Computed values

Compound  Space group  Theory  Energy relative to the Pna21 structure [meV/atom]
MgSiN₂  #166  MACE-MPA-0+D3(BJ) (machine-learned potential)  213.6